DFT results

gas-phase ion-pair formation e⁻ + Ru(allyl)Cl(CO) → RuCl(CO)⁻ + allyl⁺ + e⁻
functional: B2GP-PLYP-D3(BJ)//ωB97X-D3(BJ)
remark: not checked against measurements
thermochemical threshold at 0 K: 8.96 eV